Computed values

Within r2SCAN with semicore states, an O atom (bonded to 4 Zn at 1.91 to 2.05 Å) (the higher in coupling of 2 such) in non-crystalline Ga-Zn oxide of metal composition Ga:Zn = 1:5 (defect-free, melt-quenched sample 6) (remark: such values missed their lab check; a learned potential made the glass) is found to have a quadrupole coupling C_Q of ¹⁷O of 3.07 MHz.
Within LAK on r2SCAN geometries, an O atom (bonded to 2 In and 2 Ga at 1.88 to 2.34 Å) in amorphous In-Ga-Zn oxide (In:Ga:Zn = 3:2:1) (defect-free, quenched sample 7) (remark: such values missed their lab check; a learned potential made the glass) is found to have a quadrupole coupling C_Q of ¹⁷O of 2.89 MHz.
An O atom (bonded to 2 In and 2 Ga; 2.66 Å from the defect) at an O vacancy (charge 0; the missing O was bonded to 1 In and 2 Ga; nearest metals In at 1.3 Å, Ga at 1.8 Å, Ga at 2.4 Å, In at 3.3 Å and Zn at 3.5 Å) in non-crystalline In–Ga–Zn oxide with [In]:[Ga]:[Zn] = 2:3:1 was studied in r²SCAN (remark: such values missed their lab check; a learned potential made the glass; the sign means little, as η is near 1), where its quadrupole coupling C_Q of ¹⁷O equals -2.63 MHz and its field-gradient asymmetry η equals 0.96.
An O atom (bonded to 2 In, 1 Ga and 1 Zn; 3.37 Å from the defect) at an O vacancy with one H 4.3 Å away (charge +1; as H on metal; the missing O was bonded to 2 In and 1 Ga; the metals nearest to the vacant site are Ga at 1.9 Å, In at 2.4 Å, In at 2.9 Å, Zn at 3.3 Å and Zn at 4.0 Å) in a-InGaZnO4 (low density, 4.75 g/cc) was studied in HSE06 on r2SCAN geometries (remark: such values missed their lab check; a learned potential made the glass; the sign means little, as η is near 1), where its quadrupole coupling C_Q of ¹⁷O equals 0.84 MHz.